| formula | symmetry | functional | mean Bader charge (Na) [e] | mean Bader charge (Pb) [e] | mean Bader charge (Si) [e] | mean Bader charge (Te) [e] |
|---|---|---|---|---|---|---|
| Na4PbSi2Te6 | C2 | r²SCAN+rVV10 | 0.85 | 0.80 | 0.79 | -0.96 |